DFT results

When CoNiSi (Pnma) is calculated with PBEsol, the ΔE_f is -0.59 eV atom⁻¹.